Calculations on ScCoO3 (P4mm) (at 3 GPa) with DFT-PBEsol yield a density of states within about 0.2 eV of the Fermi level of 0.538 states/eV per atom, a spin polarisation near the Fermi level of -29.34 % and a largest spin moment on one atom of 1.424 μB.

With DFT-PBE, we obtain for Zn3SiTe (Pmmm) a density of states within about 0.2 eV of the Fermi level of 0.289 states/eV per atom.

With PET-OMAD-S (machine-learned potential), we obtain for B2 ScCd (Pm-3m) a volume of 21.1 Å³ per atom.

Calculations on AsTe (Fm-3m) with DFT (r2SCAN) yield a lattice constant a of 5.899 Å, a density of 6.552 g/cm³, a mean distance to the nearest neighbour of 2.950 Å and a shortest distance from Te to another atom of 2.950 Å.